Calculated properties

ωB97M-V//ωB97X-D3(BJ) predicts that gaseous MoMe(CO) (name: carbonyl(methyl)molybdenum) (remark: the doublet is spin-contaminated, so the true gap may differ much) has an electronic energy of the doublet relative to the sextet of 0.63 eV.
B2GP-PLYP-D3(BJ)//ωB97X-D3(BJ) predicts that gaseous ReF2 (name: rhenium difluoride) (remark: the doublet is spin-contaminated, so the true gap may differ much) has an electronic energy of the doublet relative to the sextet of 0.69 eV.
ωB97M-V//ωB97X-D3(BJ) gives gaseous MoCl2(PMe3)⁻ (sextet, anion of: dichloro(trimethylphosphine)molybdenum) (remark: the doublet is spin-contaminated, so the true gap may differ much; a ground state's spin is unsure) an electronic energy of the doublet relative to the sextet of 0.41 eV.